First-principles data

According to r2SCAN, the •Si≡O3 defect near the interface of SiO2 on Si-strained Si0.75Ge0.25(001) (3.6 Å into the amorphous SiO2 from interface 2, total charge 0, reaction: Si-H + H′2 → Si-H′ + HH′) (remark: one path at one site in one model; only H's modes are counted; the same calculation in HSE06 missed its lab check) has a forward-barrier shift from zero-point motion with hydrogen of -0.014 eV, a zero-point energy contribution to the forward reaction barrier for deuterium of -0.010 eV, a ZPVE correction to the reverse reaction barrier with H of 0.055 eV, a zero-point correction to the reverse barrier with deuterium of 0.039 eV, a zero-point energy contribution to ΔE of reaction, with hydrogen of -0.069 eV and a difference in zero-point energy between products and reactants, with deuterium of -0.049 eV. According to r2SCAN, a Si dangling bond with three O back bonds near the interface of SiO2 on 4H-SiC{0001} polar faces (4.6 Å into the amorphous SiO2 from interface 1, the Si face, (0001), of 4H-SiC against SiO2, total charge 0, reaction: Si-H + H′2 → Si-H′ + HH′) (remark: one path at one site in one model; only H's modes are counted; the same calculation in HSE06 missed its lab check) has a forward-barrier shift from zero-point motion with hydrogen of 0.055 eV, a zero-point energy contribution to the forward reaction barrier for deuterium of 0.039 eV, a ZPVE correction to the reverse reaction barrier with H of 0.062 eV, a zero-point correction to the reverse barrier with deuterium of 0.044 eV, a zero-point energy contribution to ΔE of reaction, with hydrogen of -0.007 eV and a difference in zero-point energy between products and reactants, with deuterium of -0.005 eV. According to r2SCAN, a Si dangling bond (backed by two Si and one O) near the interface of SiO2 on Si(001) (1.2 Å into the Si from interface 1, total charge 0, reaction: Si• + H2O → Si-OH + H) (remark: one path at one site in one model; the released atom ends up bonded, not free; an end point may not be fully relaxed; more than one step, with one saddle converged; the path dips below its start; only H's modes are counted; not checked against measurements) has a forward-barrier shift from zero-point motion with hydrogen of -0.226 eV, a zero-point energy contribution to the forward reaction barrier for deuterium of -0.160 eV, a ZPVE correction to the reverse reaction barrier with H of -0.099 eV, a zero-point correction to the reverse barrier with deuterium of -0.070 eV, a zero-point energy contribution to ΔE of reaction, with hydrogen of -0.127 eV and a difference in zero-point energy between products and reactants, with deuterium of -0.090 eV.